* gas-phase reaction Al(iPr-amd)Cl2 → AlHCl2 + CH3CH(CH3)NC(CH3)NC(CH3)CH3, iPr-amd: N,N'-diisopropylacetamidinate: PBE0-D3(BJ) (remark: not checked against measurements) reaction enthalpy at 298 K 321.2 kJ/mol, reaction entropy at 298 K and 1 bar 197 J/(mol K)
* isolated slab with 6 metal-atom layers built from bulk ferroelectric Pca21 ZrO₂ in the (001) orientation, polar axis c, with 1 × (NH2⁻ added on the positive face and H⁺ added on the negative face) per 27 Å² cell: r2SCAN+rVV10 (remark: not checked against measurements) change from the bulk in the spacing between cation layers 1 and 2 (counted from the polarization's positive face) -4.7 %, change from the bulk in the spacing between cation layers 2 and 3 (counted from the polarization's positive face) -0.8 %, change from the bulk in the spacing between cation layers 3 and 4 (counted from the polarization's positive face) -0.7 %, change from the bulk in the spacing between cation layers 4 and 5 (counted from the polarization's positive face) 0.4 %, change from the bulk in the spacing between cation layers 5 and 6 (counted from the polarization's positive face) -1.3 %
* clean ruthenium (0001) surface, reaction Hf(MeCp)2Me(OMe) → Hf(MeCp)2(OMe)* + Me* (Hf(MeCp)2Me(OMe) = methoxo(methyl)bis(methylcyclopentadienyl)hafnium) at a full inhibitor layer of butanal (bound by butanal → C4H7O* + ½ H2; 3.8 per nm²), 1.57 nm² cell: r2SCAN+rVV10 (remark: not checked against measurements; a product has no bond to the surface, and might desorb) reaction energy (from the separated reactants to the adsorbed products) 0.01 eV
* gas-phase reaction Cu(dmap)2 → Cu(dmap) + dmap, dmap: 1-dimethylamino-2-propoxo: a collision-limit estimate on r2SCAN-D4//PBE0-D3(BJ) (remark: not checked against measurements) log10 of an upper bound on the high-pressure rate constant in s⁻¹ (200 °C) -18.5, log10 of an upper bound on the high-pressure rate constant in s⁻¹ (300 °C) -11.5, log10 of an upper bound on the high-pressure rate constant in s⁻¹ (400 °C) -6.6
* a free-standing (001) film of 10 cation layers cut from rutile (P42/mnm) GeO2, bare: r2SCAN+rVV10 (remark: this method missed its lab check) change from the bulk in the spacing between cation layers 1 and 2 (counted from the surface, mean of both faces) -26.9 %, change from the bulk in the spacing between cation layers 2 and 3 (counted from the surface, mean of both faces) 17.7 %, change from the bulk in the spacing between cation layers 3 and 4 (counted from the surface, mean of both faces) -9.2 %, change from the bulk in the spacing between cation layers 4 and 5 (counted from the surface, mean of both faces) 6.4 %, change from the bulk in the spacing between cation layers 5 and 6 (counted from the surface, mean of both faces) -5.3 %
* gas-phase unimolecular decomposition of the SiH₂FCl cation to SiH₂F + Cl⁺: ωB97M-V//ωB97X-D3(BJ) (remark: not checked against measurements) dissociation energy at 0 K 6.39 eV
* P42/nmc-phase Hf₀.₅Zr₀.₅O₂ whose cation sites are 3.12% Be and whose O sites are 1.56% vacant, the vacancies compensating the dopant, clamped to the polar phase's (111) plane at -2% biaxial strain, in its own lowest orientation, one quasi-random Zr16Hf15BeO63 cell: DFT-r2SCAN (remark: not checked against measurements; the tetragonal cell is distorted, and is tetragonal only on average) mean optical permittivity 4.76
* the reaction Mo(C6H6)2(g) + 6 CH3CH2OH(g) → Mo(s) + 6 CH3CHO(g) + 6 C2H4(g): r2SCAN+rVV10//rev-vdW-DF2 (remark: this method missed its lab check, putting depositions too far uphill) electronic reaction energy 5.85 eV, reaction free energy with each gas at 1 bar (200 °C) 0.67 eV, reaction free energy with each gas at 1 bar (300 °C) -0.25 eV, reaction free energy with each gas at 1 bar (400 °C) -1.16 eV
* gaseous Ni(MeCp)F, name: fluoro(methylcyclopentadienyl)nickel: PBE0-D3(BJ)//ωB97X-D3(BJ) (remark: not checked against measurements; the double hybrid and the other functionals disagree) vertical electron affinity 0.83 eV, adiabatic electron affinity 1.07 eV, anion vertical detachment energy 1.69 eV
* amorphous SiO2 with 4.1 OH per nm², etch step (*O)Si(OH)3 + H2O(g) → *OH + Si(OH)4(g) (H2O breaking the last Si-O back bond; once the site has reacted with 2 H2O), at the Si that starts bonded to O at 1.61, O at 1.61, O at 1.63 and O at 1.65 Å, whose 1.63 Å bond breaks, 1.45 nm² cell: r2SCAN+rVV10 (remark: not checked against measurements; a better way to the gas may need less; one patch of a glass that a learned potential made; one site of one small amorphous model; the surface is metastable, as it has a lower form) desorption energy of the gaseous product 1.42 eV
* gas-phase ionizing electron–TaCl₄(O₂CH) collision yielding TaCl₄ + O₂CH⁺ + 2e (fragment ion rearranged): r2SCAN-D4//ωB97X-D3(BJ) (remark: not checked against measurements) thermochemical threshold energy at 0 K 11.89 eV
* surface-bound CHCCH on PtSi (011) in the b < a < c axis setting, Si-terminated: rev-vdW-DF2 shortest bond from adsorbate C to surface Si 1.90 Å, C-H bond length within the adsorbate 1.09 Å, longest C-C bond length within the adsorbate 1.32 Å
* (Be, Sn)-codoped w-GaN with Be on 8.33% and Sn on 8.33% of cation sites, stress-free, one quasi-random Ga40Be4Sn4N48 cell: DFT-HSE06 (remark: not checked against measurements) static permittivity perpendicular to c (at fixed strain) 9.81, static permittivity along c (at fixed strain) 11.04
* H/Si(001)-(2×1) (fully covered apart from the reacting sites), band of the antisymmetric Si-H stretch of SiH3 bonded to Ge (2 modes per cell) at the reacting site after the step SiH4(g) → SiH3* + H* (at the two atoms of one dimer (bare Ge and bare Ge)), 2.4 nm² cell: r2SCAN+rVV10 (remark: the product may have lower forms) harmonic wavenumber (intensity-weighted mean) 2218 cm-1, anharmonic wavenumber (Morse estimate) 2141 cm-1, harmonic wavenumber with D in place of H 1603 cm-1
* freestanding (-111)-oriented monoclinic Hf₀.₅Zr₀.₅O₂ (P21/c) thin film with a thickness of 5 cation layers, Hf and Zr in alternate planes, with 2 H2O taken up on each face per 44 Å² cell: one-shot HSE06 on r2SCAN+rVV10 orbitals and geometries (remark: not checked against measurements) energy relative to the bulk monoclinic (P21/c) phase and free H2O at 0 K 60.8 meV per cation
* a-SiC:H (42 at.% H, Si₄₀C₄₄H₆₀), reaction Si-H + NH3 → Si-NH2 + H2 of one molecule with one Si-H bond, at one 1.49 Å bond picked for a low transition state, with the attacked Si bonded to 1 H and 3 C, and the leaving H to 1 Si: r2SCAN on r2SCAN+rVV10 geometries (remark: the same calculation in r2SCAN+rVV10 missed its lab check on reaction energies; the glass is a bond-switching model) reaction energy (from the free gas and the empty glass, with the by-product removed to the gas, negative if favourable) -0.30 eV